{"formula": "amorphous gallium-zinc oxide (2:1 Ga:Zn)", "case": "O atom (neighbours Ga at 1.85 Å (which has 3 O), Ga at 1.97 Å (5 O), Zn at 2.06 Å (4 O), Ga at 2.17 Å (5 O); 3.34 Å from the defect) at an O vacancy (charge +1; the missing O was bonded to 2 Ga and 2 Zn; nearest metals Ga at 1.8 Å, Zn at 2.1 Å, Ga at 2.4 Å, Zn at 2.5 Å and Ga at 3.4 Å)", "xc": "HSE06 on r²SCAN geometries", "remark": "a learned potential made the glass; this form is never the stable one in HSE06", "integrated s spin density within the atom's PAW sphere [electrons]": 0.006, "p-projected spin density integrated over the atomic PAW sphere [electrons]": 0.048}
{"formula": "clean GaN(101̄0) surface", "case": "neutral Al atom on Ga's site, surface cell area 1.32 nm²", "xc": "RPBE//r²SCAN+rVV10", "remark": "r2SCAN+rVV10 missed its lab check", "ΔE_seg(L6→L1, the top layer), negative for favourable segregation [eV]": 0.42, "segregation energy, 6th atomic layer → 2nd atomic layer (negative = favourable) [eV]": -0.06, "segregation energy from the sixth atomic layer to the third atomic layer, negative if favourable [eV]": 0.04, "energy of the atom in the fourth layer relative to the sixth layer [eV]": 0.00}
{"formula": "Co substituting for Si at the coincidence interface of B20 CoSi(001) with TiN(001)", "case": "one antisite atom per 0.77 nm², 4:9 coincidence of surface cells, 0° rotation, TiN strained by -2.4% and -2.4%", "xc": "RPBE", "remark": "the same calculation in r2SCAN missed its lab check; an idealized interface, with no sites tried inside the TiN; the interface was relaxed in a higher electronic state; the host has moments that may be an artifact", "ΔW_sep per antisite (Rice–Wang), antisite on the TiN fracture surface, negative if embrittling [eV]": 4.11}
{"formula": "amorphous SiO₂ (4.1 F nm⁻²)", "case": "ligand transfer F* + Hacac → acac* + HF, which hands acac to a top Si atom (originally bonded to 3 O and 1 F), surface unit cell of 1.45 nm²", "xc": "r²SCAN+rVV10", "remark": "one patch of a glass that a learned potential made", "interatomic O-Si distance in the activated complex (bond made by the reaction) [Å]": 1.67, "interatomic H-F distance in the activated complex (bond made by the reaction) [Å]": 1.18, "r(H-O) at the TS, bond broken [Å]": 1.16, "r(F-Si) at the TS, bond broken [Å]": 2.13, "lower bound on the barrier's imaginary frequency along the reaction coordinate at the transition state [cm-1]": 221}